DFT results

Formula & Symmetry & System & Theory & Remark & Result \\
\hline
YRu2Ga2B & P4/mmm, no. 123 & - & PBEsol+DMFT & - & largest long-lived d-shell local moment in the paramagnetic state 0.072 μ_B; largest instantaneous d-shell magnetic moment 1.467 μ_B; mass enhancement factor 1.083 \\
TiTaCoAl5 & P4/mmm, no. 123 & - & PBEsol+DMFT & not the ground state & largest long-lived d-shell local moment in the paramagnetic state 0.950 μ_B; largest instantaneous d-shell magnetic moment 1.677 μ_B; mass enhancement factor 1.620 \\
PdNi5 & Cmmm & - & PBEsol+DMFT & - & largest long-lived d-shell local moment in the paramagnetic state 0.436 μ_B; largest instantaneous d-shell magnetic moment 1.045 μ_B; mass enhancement factor 2.516 \\
VFeCoGa & F-43m, no. 216 & ε_biax = -1.6% in the (001) plane & PBEsol+DMFT & - & largest long-lived d-shell local moment in the paramagnetic state 0.554 μ_B; largest instantaneous d-shell magnetic moment 1.787 μ_B; mass enhancement factor 1.781 \\
MoC (molybdenum monocarbide) & Cmcm, no. 63 & at a pressure of 4 GPa & PBEsol+DMFT & - & largest long-lived d-shell local moment in the paramagnetic state 0.051 μ_B; largest instantaneous d-shell magnetic moment 1.720 μ_B; mass enhancement factor 1.076 \\
Zr3RuPt2 & P4/mmm, no. 123 & - & PBEsol+DMFT & - & largest long-lived d-shell local moment in the paramagnetic state 0.050 μ_B; largest instantaneous d-shell magnetic moment 1.480 μ_B; mass enhancement factor 1.024 \\
VMoN & Imma, no. 74 & - & PBEsol+DMFT & - & largest long-lived d-shell local moment in the paramagnetic state 0.212 μ_B; largest instantaneous d-shell magnetic moment 1.798 μ_B; mass enhancement factor 1.262 \\
MoPt2 & I4/mmm, no. 139 & cell parameters taken from TaPt2 & PBEsol+DMFT & - & largest long-lived d-shell local moment in the paramagnetic state 0.401 μ_B; largest instantaneous d-shell magnetic moment 1.850 μ_B; mass enhancement factor 1.338 \\
CaFe3ZnAl & P2/m & - & PBEsol+DMFT & - & largest long-lived d-shell local moment in the paramagnetic state 1.851 μ_B; largest instantaneous d-shell magnetic moment 2.341 μ_B \\
Ti2RuPtGa2 & P-6m2, no. 187 & - & PBEsol+DMFT & - & largest long-lived d-shell local moment in the paramagnetic state 0.194 μ_B; largest instantaneous d-shell magnetic moment 1.591 μ_B; mass enhancement factor 1.193 \\
IrRh2Te3S6 & C2/m & - & PBEsol+DMFT & - & largest long-lived d-shell local moment in the paramagnetic state 0.000 μ_B; largest instantaneous d-shell magnetic moment 1.167 μ_B; mass enhancement factor 1.006 \\
ZrNbAl3Ga & R3m, no. 160 & - & PBEsol+DMFT & - & largest long-lived d-shell local moment in the paramagnetic state 0.082 μ_B; largest instantaneous d-shell magnetic moment 1.741 μ_B; mass enhancement factor 1.039 \\
Sc3NiAl5 & P-62m, no. 189 & - & PBEsol+DMFT & - & largest long-lived d-shell local moment in the paramagnetic state 0.000 μ_B; largest instantaneous d-shell magnetic moment 0.987 μ_B; mass enhancement factor 1.024 \\
TiNi2 & Fd-3m, no. 227 & uniaxially strained by -0.8% along [001] & PBEsol+DMFT & - & largest long-lived d-shell local moment in the paramagnetic state 0.272 μ_B; largest instantaneous d-shell magnetic moment 1.655 μ_B; mass enhancement factor 1.346 \\
TaMo2WN2 & P4mm & - & PBEsol+DMFT & - & largest long-lived d-shell local moment in the paramagnetic state 0.098 μ_B; largest instantaneous d-shell magnetic moment 1.711 μ_B; mass enhancement factor 1.049 \\
Zr3Ti3Ge2P & P-62m, no. 189 & - & PBEsol+DMFT & - & largest long-lived d-shell local moment in the paramagnetic state 0.075 μ_B; largest instantaneous d-shell magnetic moment 1.629 μ_B; mass enhancement factor 1.097 \\